Crystal; Space group; Case; Method; Remark; Highest optical phonon frequency at Γ [cm-1]
Zn4SSe2Te; I-4, #82; -; DFT-PBE; without LO-TO splitting; 269
TiZrMoN3; P3m1, #156; -; SevenNet-0 (machine-learned potential); without LO-TO splitting; 512
SnSi2Ge3; P3m1, #156; -0.5% axial strain in the [0001] direction; GFN1-xTB (tight binding); without LO-TO splitting; 352
fluoroperovskite CaCsF3; -; -; DFT-PBEsol; without LO-TO splitting; 368